DFT results

HSE12s run on Cu2InSe2S (Cc), (010) surface, 17.6 Å film finished: near-Fermi-level density of states (DOS, window half-width ≈ 0.2 eV) = 0.445 states/eV per atom
DFT (r2SCAN) run on trigonal HgAsP (#156) (remark: doubtful: it includes the strain energy of another functional's geometry) finished: formation enthalpy = 0.1 eV/atom
TM run on orthorhombic LiH2SeI (#51), neutral Vac_H, vs. pure elements, 40 atoms/cell (remark: doubtful: it includes the strain energy of another functional's geometry) finished: formation enthalpy = 1.0 eV
DFT (LDA) run on cubic Sr6HfO8 (#225), Br_O (6-fold site), 12.5% Br substitution (remark: doubtful: the moment doesn't fit the electron count, so bands are partly filled on this k-mesh) finished: total spin moment m_s of the cell = 0.759 Bohr magnetons, largest on-site spin moment = 0.014 Bohr magnetons
DFT (PBEsol) run on orthorhombic Y2S3 (yttrium sesquisulfide) (#62), As_S (5-fold site), 4.17% As substitution finished: calculated widest DOS gap near the Fermi level E_F = 0.223 eV, calculated HOMO-LUMO gap = 0.223 eV [observed: undoped Y2S3 (monoclinic, P21/m): band gap = 2.58 eV]
MS1 run on monoclinic PbCdSn2Te4 (#10), neutral Vac_Cd, vs. pure elements, 32 atoms/cell (remark: doubtful: it includes the strain energy of another functional's geometry) finished: formation enthalpy = 0.9 eV
DFT (r2SCAN) run on trigonal CsVS2O8 (#147), neutral Va_O (4-fold site), 36-atom supercell finished: total spin moment m_s of the cell = 6 Bohr magnetons, largest on-site spin moment = 1.657 Bohr magnetons
DFT (PBEsol) run on tetragonal BaFeCoP2 (#119), neutral Fe_Co, vs. pure elements, 25 atoms/cell finished: formation enthalpy = 0.0 eV